Calculated properties

Crystal; System; Method; D(E) averaged from about 0.2 eV below to about 0.2 eV above EF [states/eV per atom]
Mg2Zn; (001) slab, slab thickness of about 14 Å; PBE; 0.360